Simulation summary

r2SCAN+rVV10 predicts that GeSe2 (P21/c) has a volume of 27.6 Å³/atom. DFT-r2SCAN gives BaCa11Si4Se10 (#11) a density of 3.58 g/cm³, an energy above competing phases of 38 meV/atom and a cohesive energy of 4.50 eV/atom. DFT-HSE06 predicts that La3BiSe3 (#161) has a computed band gap of 0.85 eV. r2SCAN+rVV10 gives H at an interstitial site in Ta4SbAs3 (#25) (remark: in a cell of 16 atoms) a binding energy of one added H atom of 0.19 eV and a volume that one added H atom takes up of 1.8 Å³. DD-r2SCANH with spin-orbit coupling gives Cu2WTe4 (#121) a computed band gap of 1.02 eV. r2SCAN+rVV10 predicts that CoAl2Te4 (#164) has a density of 5.26 g/cm³, an energy above competing phases of 75 meV/atom, a cohesive energy of 3.56 eV/atom and a states at Fermi level of 0.17 per eV per atom. r2SCAN+rVV10 predicts that Li2PbZn3O6 (#157) has a density of 5.95 g/cm³, an energy above competing phases of 39 meV/atom and a cohesive energy of 3.98 eV/atom. DFT-PBEsol predicts that YHf2N3 (P-3m1) has a bulk modulus of 243 GPa.